Calculated properties

At the HSE level, trigonal SnPAsO6 [P312] (remark: without LO-TO splitting) shows a highest zone-center phonon of 815 cm-1. According to TM, tetragonal ZnPd2Ti [P4/mmm] (remark: doubtful: it includes the strain energy of another functional's geometry) has a formation energy of -0.5 eV/atom. According to PBEsol+DMFT, tetragonal Pt3Nb [P4/mmm] (on the lattice of MoPt3) has a largest lasting moment of a d shell in the paramagnet of 0.096 μB, a largest instantaneous moment of a d shell of 1.707 μB and a mass enhancement of the quasiparticles of 1.033. At the r²SCAN level, cubic GaCoMn2 [F-43m] (+3.6% biaxial strain in the (001) plane) shows a lowest optical phonon at the zone centre (negative if imaginary) of 163.2 cm⁻¹. According to optB88-vdW, D022 NbAl3 [I4/mmm] (-2.4% biaxial strain in the (110) plane, other dimensions held) has a density of states within about 0.2 eV of the Fermi level of 0.154 states/eV per atom, a mean Fermi velocity of 2.862 10⁵ m/s, an energy relative to the unstrained cell of 19.70 meV/atom and a mean in-plane stress, positive in tension of -8.660 GPa. At the r²SCAN level, rhombohedral AlGa3N3P [R3m] shows a lowest optical phonon at the zone centre (negative if imaginary) of 156.3 cm⁻¹, a mean lattice thermal conductivity at 300 K of 45.53 W/(m K), a lattice thermal conductivity across the c axis at 300 K of 44.78 W/(m K), a lattice thermal conductivity along the c axis at 300 K of 47.03 W/(m K) and a mean lattice thermal conductivity at 300 K with a single isotope of each element of 47.05 W/(m K). According to HSE, tetragonal GaZn2CuTe4 [I-42m] (+1.6% biaxial strain in the (100) plane) has a lattice constant c of 12.35 Å, a density of 5.592 g/cm³, a mean distance to the nearest neighbour of 2.636 Å, a shortest distance from Ga to its first shell of neighbours of 2.654 Å, a longest distance from Ga to its first shell of neighbours of 2.654 Å and a strain normal to the (100) plane of -1.724 %. At the r²SCAN level, hexagonal TaC [P-62m] shows a theoretical band gap of 0.0 eV. At the r²SCAN level, BeCdZn2Te4 [R3m] shows a formation energy of -0.5 eV/atom. According to GGA-PBEsol, tetragonal Pt2HfSr [P4/mmm] (remark: without LO-TO splitting) has a highest zone-center phonon of 157 cm-1. According to TM, monoclinic AlGa2ScN4 [P2/m] has an electron effective mass of 0.30 m_e. At the LDA level, tetragonal Ca4AsSbO [I4mm] shows a bulk modulus of 59 GPa. According to r2SCAN+D3(BJ), rhombohedral ZrF2 [R3m] has a volume of 14 Å³/atom. According to GGA-PBEsol, monoclinic PbSnCu4S6 [Cm] has a density of states within about 0.4 eV of the Fermi level of 0.395 states/eV per atom, a shear modulus (Hill average) of 22.63 GPa, a Young's modulus (Hill average) of 61.60 GPa, a Poisson's ratio (Hill average) of 0.361, a longitudinal speed of sound in a polycrystal of 4.416 km/s and a transverse speed of sound in a polycrystal of 2.061 km/s. At the BEEF-vdW level, Mg3Sc4Rh [P4/mmm] (remark: doubtful) shows a largest spin moment on one atom of 0.000 μB. At the GAM level, Hf2Cl4IBr3 [P1] shows a mean electronic relative permittivity of 3.379 and a long-wavelength refractive index (mean over directions) of 1.838. According to rVV10, trigonal HfSSe [P3m1] (+2% biaxial strain in the (0001) plane) (remark: without LO-TO splitting) has a highest zone-center phonon of 296 cm-1. According to PBEsol0, tetragonal SnSi2 [I4_1/amd] (+0.8% biaxial strain in the (110) plane) has a theoretical smallest direct gap of 1.171 eV. At the r²SCAN level, rhombohedral ordered Si0.5Ge0.125Sn0.375 [R3m] (+1% biaxial strain in the (0001) plane) shows a strain normal to the (0001) plane of -0.485 %. According to r²SCAN, orthorhombic Al2InNP2 [Imm2] (+3% biaxial strain in the (001) plane) has a lattice constant a of 3.882 Å, a lattice constant b of 11.39 Å, a lattice constant c of 5.072 Å, a density of 3.623 g/cm³, a mean distance to the nearest neighbour of 2.114 Å and a shortest distance from P to its first shell of neighbours of 2.373 Å. At the r2SCAN+D3(BJ)-ATM level, cubic GaSc3O [Pm-3m] shows a formation energy of -1.7 eV/atom. At the SOGGA level, tetragonal Nb4TiTaSi4 [P4/m] (-0.5% biaxial strain in the (001) plane) shows a density of states within about 0.2 eV of the Fermi level of 0.545 states/eV per atom, an energy relative to the unstrained cell of 1.082 meV/atom and a mean in-plane stress, positive in tension of -1.988 GPa. At the PET-MAD-S 1.6 (machine-learned potential) level, monoclinic Sc2AsSe [C2/m] shows a volume of 21 Å³/atom. According to GGA-PBEsol, tetragonal Ba3SiO5 [I4/mcm] has a lowest optical phonon at the zone centre (negative if imaginary) of 42.81 cm⁻¹, a mean electronic relative permittivity of 3.898, a long-wavelength refractive index (mean over directions) of 1.974 and a birefringence (extraordinary less ordinary index) of -0.015. According to AM05, BaCaZn2Ge2 [P-3m1] has a formation energy of -0.5 eV/atom. At the HSE level, rhombohedral GaIn5NP4As [R3] shows a formation energy of -0.3 eV/atom. At the GGA-PBEsol level, trigonal Ga2NP [P3m1] (on the lattice of Ga2NAs) (remark: without LO-TO splitting) shows a highest zone-center phonon of 574 cm-1. At the GGA-PBEsol level, trigonal FeSc5Po6 [P-31m] (remark: not the ground state) shows a bulk modulus of 60 GPa. According to LAK, orthorhombic Au3Ca2Si [Pmm2] has a theoretical band gap of 0.0 eV. According to GGA-PBEsol, tetragonal SnMgNa2Se4 [I-4] (at 1.5 GPa) has a volume of 26 Å³/atom. According to PET-MAD-S 1.6 (machine-learned potential), tetragonal Al2MgSe4 [I-4] has a formation energy of -1.2 eV/atom. According to B1WC, tetragonal ordered AlP0.8Sb0.2 [I-4] (-1.5% biaxial strain in the (001) plane) has a theoretical band gap of 2.0 eV.